Compound & Symmetry & System & Method & Theoretical minimum direct energy gap [eV] \\
\hline
hexagonal CaCdPH & P63mc & biaxially strained by -1% in the (0001) plane & r2SCAN & 2.134 \\